B1-MoN in Fm-3m by PET-MAD-S 1.6 (machine-learned potential) → energy relative to the P63mc structure 424.2 meV/atom
silicon carbide in P3m1, trigonal by MACE-MPA-0 (machine-learned potential) → energy relative to the P63mc structure 0.96 meV/atom
sphalerite (zinc sulfide) by Stillinger-Weber (force field) → energy relative to the P63mc structure 0.00 meV/atom
tin disulfide in Fd-3m, cubic by PET-MAD-S 1.6+D3(BJ) (machine-learned potential) → energy relative to the P63mc structure -1.29 meV/atom